| Compound | Case | Method | Remark | Result |
|---|---|---|---|---|
| the reaction SiH2Cl* → SiH2* + Cl* on Mo(321) | - | optB88-vdW//rev-vdW-DF2 | not checked against measurements | ΔE of reaction with adsorbates at infinite separation -1.11 eV |
| MoF6 adsorbed on bare Cu2O(111) | coverage 0.81 per nm², intact | RPBE-D3//r2SCAN+rVV10 | not checked against measurements; partly dissociated, with a bond stretched by over 18%; the gap nearly closes, so it's sensitive to the cell and method; distant slab atoms move, so it may depend on the cell's size; the surface is metastable, as it has a lower form | E<sub>ad</sub> (negative values indicate attraction to the surface) -1.60 eV |
| gas-phase reaction GeMe3(SiCl3) → GeMe3 + SiCl3 | - | CCSD(T)//PBE0-D3(BJ) | - | BDE at 298 K 329.3 kJ/mol |
| glassy Zn<sub>2</sub>SiO<sub>4</sub> | reaction Si-O + HF → Si-F + H-O of one molecule with one Si-O bond, at a 1.65 Å scissile bond chosen as representative, where the attacked silicon has 4 O ligands and the leaving oxygen binds 1 Si and 2 Zn at 117° and 134° to the bond | transition-state theory on r2SCAN+rVV10 | not checked against measurements; a learned potential made the glass; other bonds change too; the search is unsure in glasses with a metal; the highest of 3 saddles; no tunnelling or back reaction | log₁₀ of the pseudo-first-order rate constant per bond in s⁻¹, in equilibrium with gas at 1 bar and 400 °C -1.3; log₁₀ of the pseudo-first-order rate constant per bond in s⁻¹, in equilibrium with gas at 1 bar and 900 °C 1.5 |